Computed values

Compound & Case & Functional & Remark & Mean defect-induced phonon scattering rate at 2 THz [ns⁻¹] & Mean defect-induced phonon scattering rate at 3 THz [ns⁻¹] & Mean defect-induced phonon scattering rate at 4 THz [ns⁻¹] & Mean defect-induced phonon scattering rate at 6 THz [ns⁻¹] & Mean defect-induced phonon scattering rate at 8 THz [ns⁻¹] & Mean defect-induced phonon scattering rate at 12 THz [ns⁻¹] \\
\hline
4H-silicon carbide & B_Si, 4H polytype, Si(h) site, q = -1, no phonon-carrier scattering, defect concentration 1×10²⁰ cm⁻³ & HSE06 (partly with r2SCAN force constants) + T-matrix and Boltzmann transport & the same calculation in r2SCAN missed its lab check on dopants that give free carriers; the defect's scattering is probably a little low & 0.032 & 0.16 & 0.48 & 2.5 & 12 & 75 \\